| Crystal | Space group | Theory | Result |
|---|---|---|---|
| AgBi$_{2}$S$_{4}$ | Fd$\bar{3}$m, #227 | r²SCAN+rVV10 | plasma frequency 1.55 eV; rms Fermi velocity 2.18 ×10⁵ m/s; resistivity times mean free path 50.2 ×10⁻¹⁶ Ω m² |
| Sr$_{2}$MgPt$_{4}$As$_{3}$ | P$\bar{4}$m2, #115 | r²SCAN | plasma frequency 3.87 eV; rms Fermi velocity 4.87 ×10⁵ m/s; resistivity times mean free path 16.9 ×10⁻¹⁶ Ω m²; lowest plasma frequency 3.42 eV; highest plasma frequency 4.07 eV; resistivity times mean free path along best axis 15.0 ×10⁻¹⁶ Ω m² |
| BaSrNiGa | R3m, #160 | r²SCAN+rVV10 | plasma frequency 3.10 eV; rms Fermi velocity 3.22 ×10⁵ m/s; resistivity times mean free path 18.1 ×10⁻¹⁶ Ω m²; lowest plasma frequency 1.61 eV; highest plasma frequency 3.62 eV; resistivity times mean free path along best axis 13.9 ×10⁻¹⁶ Ω m² |
| Ba$_{3}$Zn$_{2}$Si$_{4}$ | C2/m, #12 | r²SCAN | plasma frequency 1.98 eV; rms Fermi velocity 4.06 ×10⁵ m/s; resistivity times mean free path 54.7 ×10⁻¹⁶ Ω m²; lowest plasma frequency 1.03 eV; highest plasma frequency 2.52 eV; resistivity times mean free path along best axis 38.3 ×10⁻¹⁶ Ω m² |